Computed values

rhombohedral VTa3NbC5 (vanadium tantalum niobium carbide) (R3m, rhombohedral) was studied in optB88-vdW, where its mean density of states in a window of roughly ±0.4 eV centred on E_F equals 0.393 states/eV per atom.
Within HSE06+D3, MgPb2I6 (C2/m) is found to have an average interlayer spacing of 7.223 Å.